| formula | space group | theory | HSE06 migration energy for vacancy-mediated Mg diffusion along the most favorable pathway [eV] |
|---|---|---|---|
| orthorhombic lithium magnesium chloride Li2MgCl4 | Imma | a search for hops corrected in HSE06 (with a learned potential, which alone relaxed some or all structures) | 0.52 |